When As1 Mg1 Sb1 Si1 in I2₁2₁2₁, orthorhombic is calculated with TASK, the calculated band gap is 1.7 eV.

When Al5 Ni6 Sn1 in Cmmm, orthorhombic is calculated with GGA-PBEsol, the calculated band gap is 0.0 eV.

We ran evGW0@r2SCAN on Ge1 O4 Ti1 in C2/m, monoclinic and found that its calculated band gap is 5.1 eV.

We ran HSE on Cu2 Ga2 O5 Se2 Sr3 in I4/mmm, tetragonal (+1% strain along [100], no Poisson relaxation) and found that its calculated band gap is 1.0 eV.

When CsRb3Pd2H8 in P-4 is calculated with GGA-PBEsol, the calculated band gap is 3.0 eV.

We ran HSE06@PBE on C6NH6Br3 in P21/m and found that its calculated band gap is 4.5 eV.

We ran optB88-vdW on S2 Tl2 Zn1 in Ibam, orthorhombic and found that its calculated band gap is 1.0 eV.

When C₅H₃I₂N in Fmm2, orthorhombic (+1.5% [100] uniaxial strain) is calculated with DD-RSH-CAM, the calculated band gap is 5.5 eV.

We ran LDA on Pt2 S4 Te2 Zr1 in C2/m, monoclinic and found that its calculated band gap is 0.1 eV.

When Al3 As6 Ga2 In1 in P3m1, trigonal is calculated with rSCAN, the calculated band gap is 1.0 eV.

We ran HSE on Cd1 Hg2 S3 in Cc, monoclinic and found that its calculated band gap is 0.9 eV.

We ran GGA-PBEsol on Al1 Fe6 Ga2 in C2/m, monoclinic and found that its calculated band gap is 0.0 eV.